{"formula": "hydroxylated α-cristobalite SiO₂(101) (single silanols, 4.9 OH/nm²)", "case": "reaction O-GeH3* + H2O → O-GeH2(OH)* + H2 (co-reactant's ligand exchange; following O-H* + Ge2H6 → O-GeH3* + GeH4; the grafted Ge is bonded to one O of the surface; GeH3 = germyl), simulation box cross-sectional area: 1.63 nm2", "xc": "HSE06-D3(BJ)//r²SCAN+rVV10", "calculated thin-slab band gap including surface states before the reaction [eV]": 7.42, "slab HOMO energy vs. vacuum before reaction [eV]": -8.71, "position of the initial slab's lowest empty electronic state relative to E_vac [eV]": -1.28, "calculated thin-slab band gap including surface states at the transition state [eV]": 6.05, "calculated thin-slab band gap including surface states after the reaction and removal of any gaseous product [eV]": 7.53, "highest occupied level of the slab relative to the vacuum level after the reaction and removal of any gaseous product [eV]": -8.79}
{"formula": "a-In-Zn-O (cation ratio In:Zn = 1:3)", "case": "Zn atom (bonded to 4 O; 2.48 Å from the defect) at interstitial H (charge +1; as a hydroxyl; nearest metals Zn at 2.3 Å, Zn at 2.5 Å, In at 2.8 Å, In at 2.8 Å and In at 3.0 Å)", "xc": "LAK on r²SCAN geometries", "remark": "such values missed their lab check; a learned potential made the glass; includes a lasting rearrangement of the glass", "⁶⁷Zn quadrupole coupling constant (C_Q) [MHz]": -20.4}
{"formula": "B-Nb₂O₅", "sg": "C2/c", "case": "niobium-site silver (AgNb)", "xc": "hybrid DFT (HSE06)", "Ag–O nearest-neighbour bond length for charge +6 [Å]": 2.03, "off-centre displacement of the Ag atom at charge +6 [Å]": 0.09, "Ag–O nearest-neighbour bond length for charge +5 [Å]": 2.04, "off-centre displacement of the Ag atom at charge +5 [Å]": 0.14, "Ag–O nearest-neighbour bond length for charge +1 [Å]": 1.95, "off-centre displacement of the Ag atom at charge +1 [Å]": 0.42}
{"formula": "pristine Ru(0001)", "case": "surface Ru atom (bonded to 9 Ru, and to Hf of the adsorbate; 0.1 Å above the adsorbate-free surface's top heavy atom) beside intact adsorbed Hf(MeCp)2Me(OMe), 0.63 nm⁻² coverage", "xc": "RPBE ΔSCF on r²SCAN+rVV10 geometries", "remark": "its lab check passed, but had no case like this; partly dissociated, with a bond stretched by over 18%; at best metastable, as a reacted form is lower", "binding energy of the Ru 3d5/2 photoemission line (zero at the Fermi level, calibrated using one measured line) [eV]": 279.63, "EB(Ru 3d5/2) − EB(substrate Ru 3d5/2) [eV]": -0.36}
{"formula": "Ru(CH₃)F₄ on Al/Ru-terminated RuAl(110)", "xc": "RPBE//rev-vdW-DF2", "remark": "the same calculation in rev-vdW-DF2 missed its lab check; some starts fell apart, so it may be short-lived", "ΔE_form (ref. Ru(s), CH₄(g), HF(g), H₂(g)) [eV]": 1.04}
{"formula": "Mg at the Σ9 (221)[1-10] symmetric tilt grain boundary in fcc Rh", "case": "one solute atom per 0.87 nm²", "xc": "RPBE", "remark": "only its sign in r2SCAN was checked against measurements", "Rice-Wang change in cleavage work per impurity atom (negative when embrittling), impurity at its minimum-energy site on either cleaved surface [eV]": -0.66}
{"formula": "ZrN", "sg": "Fm3̄m", "case": "one-dimensional strain normal to (111), laterally clamped", "xc": "DFT (PBEsol)", "remark": "past the first instability in r2SCAN", "tensile Cauchy stress σ at a strain of 18% [GPa]": 55.9, "tensile Cauchy stress σ at a strain of 21% [GPa]": 61.9, "tensile Cauchy stress σ at a strain of 24% [GPa]": 67.1, "tensile Cauchy stress σ at a strain of 27% [GPa]": 71.6, "tensile Cauchy stress σ at a strain of 30% [GPa]": 75.5, "tensile Cauchy stress σ at a strain of 33% [GPa]": 78.7}
{"formula": "TS for inward diffusion of O at Si-terminated ZrSi₂(021)", "case": "axes c < a < b, the most weakly bound atom of an adsorbed layer of 4.9 O atoms/nm² (3 per cell), with the others left on the surface, between its most stable site on the surface and that up to 2.58 Å deep", "xc": "rev-vdW-DF2", "frequency ν of the softer of the two O vibrations perpendicular to the diffusion path, host held fixed [cm⁻¹]": 318, "wavenumber ν̃ of the higher of two localised O modes across the path in a static lattice [cm⁻¹]": 519}
{"formula": "AlN", "case": "nitrogen-site chlorine (ClN), total magnetic moment 0 μB for q = 0 and 1 μB for q = -1", "xc": "DFT (r2SCAN)", "remark": "such values missed their lab check", "PL band width W(0 K) for hole capture by the -1 state [eV]": 0.53}
{"formula": "amorphous In-Zn oxide (In:Zn = 5:1)", "case": "O atom (bonded to 2 In and 2 Zn; 3.13 Å from the defect) at interstitial H (charge -1; as H on metal; nearest metals Zn at 1.7 Å, In at 1.9 Å, In at 2.3 Å, In at 3.1 Å and In at 3.4 Å)", "xc": "LAK on r²SCAN geometries", "remark": "such values missed their lab check; a learned potential made the glass; usually not the lowest form at this charge", "¹⁷O C_Q [MHz]": -2.87}
{"formula": "Al₂Cu", "sg": "I4/mcm", "case": "freestanding (100) thin film (t = 1.1 nm), 11-atomic-layer slab with two Al-terminated surfaces, each cleaved 1.09 Å above the underlying Al layer, top side carrying an ordered Cl adlayer of 3.5 × 10¹⁴ atoms/cm²", "xc": "DFT (r2SCAN)", "remark": "partly reconstructed from the ideal cut", "Cl height above the topmost atom of the film [Å]": 2.07, "smallest Cl adatom–Al nearest-neighbour separation [Å]": 2.12}
{"formula": "Ti3SiC2", "sg": "P63/mmc", "case": "Nb migration by the interstitial mechanism", "xc": "DFT (r2SCAN)", "QTAIM (Bader) net atomic charge of Nb at the saddle point [e]": -0.09, "magnetic moment of Nb at the transition state [μ_B]": 0, "saddle-point relaxation volume [Å3]": 15.5, "minimum Nb-Si distance at the transition state [Å]": 2.43, "minimum Nb-Ti distance at the transition state [Å]": 2.44}
{"formula": "c-[CCHCH(O)CHCH]* + O* → c-[CCCHCH(O)CH]* + OH* on Ir(100)", "xc": "optB88-vdW//rev-vdW-DF2", "remark": "the same calculation in rev-vdW-DF2 missed its lab check", "activation barrier from reactants adsorbed at infinite separation [eV]": 1.25}
{"formula": "gas-phase abstraction MoH2(EtCp)2 + CH3 → MoH2(cyclo[C(CHCH3)CHCHCHCH])(EtCp) + CH4", "xc": "transition-state theory with Eckart tunneling on ωB97M-V//ωB97X-D3(BJ)", "remark": "not checked against measurements", "log10 k at 100 °C (high-pressure limit, k in cm³ molecule⁻¹ s⁻¹)": -18.0, "log10 k at 200 °C (high-pressure limit, k in cm³ molecule⁻¹ s⁻¹)": -17.2, "log10 k at 300 °C (high-pressure limit, k in cm³ molecule⁻¹ s⁻¹)": -16.5, "log10 k at 400 °C (high-pressure limit, k in cm³ molecule⁻¹ s⁻¹)": -16.0}
{"formula": "As on the Si site at the coincidence interface between tetragonal MoSi₂(110) and N-terminated TaN(0001) in the WC structure", "case": "1 solute per 0.71 nm², 4:9 surface unit cell match, twist angle 0.1°, TaN strain 2.8% and 2.5%", "xc": "DFT (PBEsol)", "remark": "not checked against measurements; an idealized interface, with no sites tried inside the TaN", "E_seg at the most stable segregation site, relative to a substitutional site in bulk MoSi₂ (negative if bound) [eV]": -0.75}
{"formula": "SiMe3Cl adsorbed on hydroxylated monoclinic ZrO2(-111), with 2.3 terminal OH, 2.3 bridging OH and 2.3 H2O per nm²", "case": "molecular adsorbate, areal density 0.75 nm⁻²", "xc": "r²SCAN+rVV10", "remark": "at best metastable, as a reacted form is lower in r2SCAN+rVV10", "E_def(surface) [eV]": 0.07, "adsorbate preparation energy [eV]": 0.03, "interaction term of the adsorption energy, with adsorbate and surface in their deformed geometries [eV]": -0.78, "non-local van der Waals contribution to the adsorption energy [eV]": -0.36}